Computed values

PBE gives Ta6O13 (space group C2/m, No. 12) (+2.4% (001) biaxial strain) an a of 12.58 angstrom, a length of lattice vector b of 4.160 angstrom, a cell parameter along the c axis of 10.52 angstrom, a theoretical density of 7.934 g/cm^3, a mean nearest-neighbor separation of 1.964 angstrom and a shortest Ta nearest-neighbour distance of 1.823 angstrom.